Computed values

Calculations on Br substituting for S (site 7 of 7) in Mo3VS7Te (Pm) (1 in 14) with HSE06+D3(BJ) yield a density of states within about 0.4 eV of the Fermi level of 0.167 states/eV per atom.
With r2SCAN, we obtain for tetragonal PdAuAgCu(110) surface (P4mm, No. 99) (4.0 Å film) a calculated band gap of 0.00 eV.
With PBEsol, we obtain for monoclinic Pt4CuGa(100) surface (C2/m, No. 12) (11.0 Å film) a surface energy of 1.98 J/m².
With PBEsol, we obtain for monoclinic LaAgCu (C2/m, No. 12) a volume of 21.1 Å³ per atom.